DFT-r2SCAN run on Mn5P3Sr (space group Cmcm, orthorhombic) finished: largest on-site spin moment (sphere-integrated) = 3.45 μB, total energy of the lowest non-AM ordering minus that of the lowest AM ordering = -69 meV per magnetic atom
DFT-r2SCAN run on AgEuS3Sc (space group C2/m, monoclinic) finished: largest on-site spin moment (sphere-integrated) = 6.77 μB
r²SCAN+U run on Bi2NiO6 (space group P42/mnm) finished: largest on-site spin moment (sphere-integrated) = 1.69 μB, total energy of the lowest non-AM ordering minus that of the lowest AM ordering = -15 meV per magnetic atom
DFT-r2SCAN run on Cr3Mg2ScSe8 (space group R-3m, rhombohedral) finished: largest on-site spin moment (sphere-integrated) = 2.95 μB
r²SCAN+U run on Ba2CuMnO14P4 (space group P1, triclinic) finished: largest on-site spin moment (sphere-integrated) = 4.16 μB
DFT-r2SCAN run on Ag2PdTi (space group P4mm, tetragonal) finished: largest on-site spin moment (sphere-integrated) = 0.69 μB
DFT-r2SCAN run on AgBaO8S2 (space group P-1, triclinic) finished: largest on-site spin moment (sphere-integrated) = 0.50 μB
r²SCAN+U run on F7MnY (space group P2_1/c, monoclinic) finished: largest on-site spin moment (sphere-integrated) = 2.47 μB, total energy of the lowest non-AM ordering minus that of the lowest AM ordering = -0.4 meV per magnetic atom
DFT-r2SCAN run on GdZnGe (space group P63/mmc) finished: largest on-site spin moment (sphere-integrated) = 7.12 μB, total energy of the lowest non-AM ordering minus that of the lowest AM ordering = -2.0 meV per magnetic atom
DFT-r2SCAN run on AlBa4Ir2O10 (space group Cmc2_1, orthorhombic) finished: largest on-site spin moment (sphere-integrated) = 0.27 μB, total energy of the lowest non-AM ordering minus that of the lowest AM ordering = -14 meV per magnetic atom
r²SCAN+rVV10 run on Np2RbSe6Tl3 (space group C2/m, monoclinic) finished: largest on-site spin moment (sphere-integrated) = 3.05 μB
r²SCAN+U run on cubic B7BrCu3O13 finished: largest on-site spin moment (sphere-integrated) = 0.77 μB, average spin splitting within 1 eV below the valence band maximum = 0.001 eV, average spin splitting in the lowest 1 eV of unoccupied states = 0.00 eV, total energy of the lowest non-AM ordering minus that of the lowest AM ordering = 1.8 meV per magnetic atom
r²SCAN+U run on BaNbO6SrW (space group F-43m, cubic) finished: largest on-site spin moment (sphere-integrated) = 1.29 μB
DFT-r2SCAN run on FeMn3Ta2 (space group P6_3/mmc, hexagonal) finished: largest on-site spin moment (sphere-integrated) = 2.25 μB, total energy of the lowest non-AM ordering minus that of the lowest AM ordering = -64 meV per magnetic atom
r²SCAN+U run on F8Sr2U (space group C2/m, monoclinic) finished: largest on-site spin moment (sphere-integrated) = 1.67 μB
r²SCAN+U run on FeLa2LiO6 (space group R-3, rhombohedral) finished: largest on-site spin moment (sphere-integrated) = 2.65 μB